First-principles data

Within r2SCAN+rVV10, GeNb2O6 (space group C2/c) is found to have a mass per unit volume of 5.23 g cm⁻³, an E_hull (compound itself excluded from the hull) of 25 meV/atom and an E_coh per atom of 6.40 eV/atom.
Co2Fe2Ca (space group I4/mmm) was studied in r2SCAN, where its mass per unit volume equals 5.80 g cm⁻³, its E_coh per atom equals 3.97 eV/atom and its N(E_F) equals 0.475 per eV per atom.
Within r2SCAN, GaAcN2 (space group P212121) is found to have a mass per unit volume of 8.77 g cm⁻³, an E_hull (compound itself excluded from the hull) of 143 meV/atom and an E_coh per atom of 4.87 eV/atom.
Sn3Ir2Rh (space group Pmc21) was studied in r2SCAN, where its mass per unit volume equals 11.83 g cm⁻³, its E_hull (compound itself excluded from the hull) equals 9 meV/atom, its E_coh per atom equals 5.24 eV/atom and its N(E_F) equals 0.20 per eV per atom.
W4Sc3CoY4O24 (space group Cc) was studied in r2SCAN+rVV10, where its mass per unit volume equals 6.55 g cm⁻³, its E_hull (compound itself excluded from the hull) equals 4 meV/atom and its E_coh per atom equals 6.94 eV/atom.
Mo4BaN5 (space group P4/mmm) was studied in r2SCAN, where its mass per unit volume equals 7.30 g cm⁻³, its E_hull (compound itself excluded from the hull) equals 157 meV/atom, its E_coh per atom equals 5.38 eV/atom and its N(E_F) equals 0.31 per eV per atom.
Within r2SCAN, Ir2NiKS6 (space group P-31m) is found to have a mass per unit volume of 4.70 g cm⁻³, an E_hull (compound itself excluded from the hull) of 68 meV/atom, an E_coh per atom of 4.33 eV/atom and a N(E_F) of 0.51 per eV per atom.
Within r2SCAN, NiSi3P4 (space group Pmn21) is found to have a mass per unit volume of 3.20 g cm⁻³, an E_hull (compound itself excluded from the hull) of -11 meV/atom and an E_coh per atom of 4.32 eV/atom.